DFT results

r2SCAN gives CaCO3 in P-1 a mean Bader basin volume (Ca) of 11.9 Å³, a mean Bader basin volume (C) of 3.1 Å³ and a mean Bader basin volume (O) of 15.0 Å³.
r2SCAN+rVV10 predicts that RbFeSeS in C2/m has a mean Bader basin volume (Rb) of 28.4 Å³, a mean Bader basin volume (Fe) of 12.0 Å³, a mean Bader basin volume (Se) of 36.6 Å³ and a mean Bader basin volume (S) of 32.4 Å³.
r2SCAN gives SrNi4C in P6/mmm a mean Bader basin volume (Sr) of 15.8 Å³, a mean Bader basin volume (Ni) of 12.9 Å³ and a mean Bader basin volume (C) of 8.6 Å³.
r2SCAN predicts that YMgZr2N in P4/mmm has a mean Bader basin volume (Y) of 17.9 Å³, a mean Bader basin volume (Mg) of 9.5 Å³, a mean Bader basin volume (Zr) of 28.8 Å³ and a mean Bader basin volume (N) of 14.2 Å³.
r2SCAN gives Na2PaIrO6 in C2/m a mean Bader basin volume (Na) of 8.6 Å³, a mean Bader basin volume (Pa) of 15.7 Å³, a mean Bader basin volume (Ir) of 11.3 Å³ and a mean Bader basin volume (O) of 14.1 Å³.
r2SCAN predicts that Sr2Re6S11 in R-3c has a mean Bader basin volume (Sr) of 19.6 Å³, a mean Bader basin volume (Re) of 13.4 Å³ and a mean Bader basin volume (S) of 23.8 Å³.
r2SCAN gives NbMnPd14 in P4/mmm a mean Bader basin volume (Nb) of 12.3 Å³, a mean Bader basin volume (Mn) of 10.7 Å³ and a mean Bader basin volume (Pd) of 15.5 Å³.
r2SCAN predicts that Ba2Mg3In2 in C2/m has a mean Bader basin volume (Ba) of 33.2 Å³, a mean Bader basin volume (Mg) of 18.2 Å³ and a mean Bader basin volume (In) of 54.2 Å³.